crystal	space group	case	functional	result	expt.
wurtzite AlN	P63mc	-	HSE06 hybrid DFT	calculated energy band gap 5.34 eV	band gap 6.0 eV (hexagonal)
Cd6S2SeTe3	Cm	+2% biaxial strain in the (001) plane	HSE06@PBE	calculated min. direct gap 1.377 eV	-